At the DFT-LDA level, hexagonal SbB2As3 (P-6m2, no. 187) shows a density of states within about 0.4 eV of the Fermi level of 0.177 states/eV per atom.
At the PBE+D3(BJ) level, monoclinic LuTaS2Se2 (Pm, no. 6) shows a density of states within about 0.2 eV of the Fermi level of 0.135 states/eV per atom.
At the PET-OMAD-S+D3(BJ) (machine-learned potential) level, tetragonal Ir2ZnB2 (I4/mmm, no. 139) shows a lowest optical phonon at the zone centre (negative if imaginary) of 144.3 cm⁻¹.
At the GGA-PBE level, SrYIr4C4 (F222) (at 6 GPa) shows a density of states within about 0.2 eV of the Fermi level of 0.402 states/eV per atom.
According to GGA-PBE, rhombohedral hafnium silicate (R-3m, no. 166) (+1.5% biaxial strain in the (0001) plane, other dimensions held) has a mean electron effective mass of 0.65 electron masses.
According to r²SCAN, orthorhombic ZrTiV2Si4 (Pmm2, no. 25) has a density of states within about 0.2 eV of the Fermi level of 0.513 states/eV per atom.
According to GGA-PBE, rhombohedral HfMoCN (R3m, no. 160) (on the lattice of TiMoCN) has a density of states within about 0.2 eV of the Fermi level of 0.327 states/eV per atom and a mean Fermi velocity of 6.008 10⁵ m/s.
At the PET-OMat-S (machine-learned potential) level, Mn2Fe5Co (Amm2) (remark: without LO-TO splitting) shows a highest zone-center phonon frequency of 312 cm⁻¹.
According to PET-OMat-S (machine-learned potential), orthorhombic YReRh2Si2 (Cmmm, no. 65) has a lowest optical phonon at the zone centre (negative if imaginary) of 68.82 cm⁻¹.
At the GGA-PBE level, tetragonal ditantalum silicide (I4/mcm, no. 140) shows a volume of 16.2 Å³ per atom.
According to GGA-PBEsol, tetragonal K3ZnH5 (I4/mcm, no. 140) (-1.5% biaxial strain in the (001) plane) has a strain normal to the (001) plane of 0.960 %.
At the GGA-PBEsol level, cubic MnFe3 (Pm-3m, no. 221) (remark: doubtful) shows a formation energy of -0.03 eV per atom.